First-principles data

RaBaMgH6 in P3m1; r2SCAN meta-GGA; hydrogenic donor binding energy: 35.40 meV; aB* of a hydrogen-like donor: 14.7 Å; ε_static (point-charge screening): 13.8
Ga9Al7O24 in #1; r2SCAN meta-GGA; hydrogenic donor binding energy: 31.97 meV; aB* of a hydrogen-like donor: 16.4 Å; ε_static (point-charge screening): 13.6
Y2O2(CO3) in #8; r2SCAN meta-GGA; hydrogenic donor binding energy: 168.08 meV; aB* of a hydrogen-like donor: 3.7 Å; ε_static (point-charge screening): 12.7
Sr2MgTeO6 in #12; r2SCAN meta-GGA; hydrogenic donor binding energy: 45.15 meV; aB* of a hydrogen-like donor: 11.1 Å; ε_static (point-charge screening): 14.3
Ba3Y2O5Se in #25; r2SCAN meta-GGA; hydrogenic donor binding energy: 6.56 meV; aB* of a hydrogen-like donor: 22.2 Å; ε_static (point-charge screening): 50.0
ScGaO3 in #148; r2SCAN meta-GGA; hydrogenic donor binding energy: 174.09 meV; aB* of a hydrogen-like donor: 2.6 Å; ε_static (point-charge screening): 17.1
LiMg6Zn2ScO10 in #12; r2SCAN meta-GGA; hydrogenic donor binding energy: 31.64 meV; aB* of a hydrogen-like donor: 15.5 Å; ε_static (point-charge screening): 14.5
Cs2MgH4 in #139; r2SCAN meta-GGA; hydrogenic donor binding energy: 99.45 meV; aB* of a hydrogen-like donor: 8.1 Å; ε_static (point-charge screening): 9.0
HfGeO4 in I41/a; r2SCAN meta-GGA; hydrogenic donor binding energy: 79.51 meV; aB* of a hydrogen-like donor: 5.6 Å; ε_static (point-charge screening): 16.1
InSb2O4Cl in #123; r2SCAN meta-GGA; hydrogenic donor binding energy: 5.98 meV; aB* of a hydrogen-like donor: 42.2 Å; ε_static (point-charge screening): 28.8
Li2MgGeO4 in #91; r2SCAN meta-GGA; hydrogenic donor binding energy: 50.31 meV; aB* of a hydrogen-like donor: 9.6 Å; ε_static (point-charge screening): 14.8
anticotunnite Na2S; r2SCAN meta-GGA; hydrogenic donor binding energy: 56.59 meV; aB* of a hydrogen-like donor: 13.3 Å; ε_static (point-charge screening): 9.8
Lu9Sc3Ga20O48 in R32; r2SCAN meta-GGA; hydrogenic donor binding energy: 28.17 meV; aB* of a hydrogen-like donor: 16.7 Å; ε_static (point-charge screening): 15.2
In2O2(CO3) in #8; r2SCAN meta-GGA; hydrogenic donor binding energy: 41.05 meV; aB* of a hydrogen-like donor: 14.9 Å; ε_static (point-charge screening): 11.8
Li3Mg2Ga3O8 in #166; r2SCAN meta-GGA; hydrogenic donor binding energy: 40.58 meV; aB* of a hydrogen-like donor: 12.4 Å; ε_static (point-charge screening): 14.0
Li2BaCaH6 in #8; r2SCAN meta-GGA; hydrogenic donor binding energy: 34.86 meV; aB* of a hydrogen-like donor: 12.6 Å; ε_static (point-charge screening): 16.3
Ba3Cd2Zn4O9 in C2/m; r2SCAN meta-GGA; hydrogenic donor binding energy: 4.22 meV; aB* of a hydrogen-like donor: 47.2 Å; ε_static (point-charge screening): 37.4
LiSbO3 in #52; r2SCAN meta-GGA; hydrogenic donor binding energy: 57.89 meV; aB* of a hydrogen-like donor: 10.4 Å; ε_static (point-charge screening): 12.0
MgZn7C4O16 in #6; r2SCAN meta-GGA; hydrogenic donor binding energy: 60.86 meV; aB* of a hydrogen-like donor: 10.3 Å; ε_static (point-charge screening): 11.6
CsKGeO3 in #12; r2SCAN meta-GGA; hydrogenic donor binding energy: 138.74 meV; aB* of a hydrogen-like donor: 6.7 Å; ε_static (point-charge screening): 8.8
PbZrO3 in #46; r2SCAN meta-GGA; hydrogenic donor binding energy: 0.760 meV; aB* of a hydrogen-like donor: 94.6 Å; ε_static (point-charge screening): 104.7
Li16Ga15AlO32 in R-3m; r2SCAN meta-GGA; hydrogenic donor binding energy: 36.56 meV; aB* of a hydrogen-like donor: 13.0 Å; ε_static (point-charge screening): 14.9
cubic Sc2O3 in Ia-3; r2SCAN meta-GGA; hydrogenic donor binding energy: 98.16 meV; aB* of a hydrogen-like donor: 4.7 Å; ε_static (point-charge screening): 15.6
RbNa5Be8O11 in #2; r2SCAN meta-GGA; hydrogenic donor binding energy: 190.88 meV; aB* of a hydrogen-like donor: 5.0 Å; ε_static (point-charge screening): 8.5
ZrSnO4 in #13; r2SCAN meta-GGA; hydrogenic donor binding energy: 57.80 meV; aB* of a hydrogen-like donor: 6.8 Å; ε_static (point-charge screening): 18.1
Ba2InO3Cl in #129; r²SCAN+rVV10; hydrogenic donor binding energy: 28.12 meV; aB* of a hydrogen-like donor: 14.9 Å; ε_static (point-charge screening): 17.3
Ga3AlO6 in Pna21; r2SCAN meta-GGA; hydrogenic donor binding energy: 26.80 meV; aB* of a hydrogen-like donor: 19.0 Å; ε_static (point-charge screening): 14.0
gahnite (ZnAl2O4); r2SCAN meta-GGA; hydrogenic donor binding energy: 88.22 meV; aB* of a hydrogen-like donor: 9.5 Å; ε_static (point-charge screening): 8.6
InAl3O6 in #33; r2SCAN meta-GGA; hydrogenic donor binding energy: 45.17 meV; aB* of a hydrogen-like donor: 12.8 Å; ε_static (point-charge screening): 12.4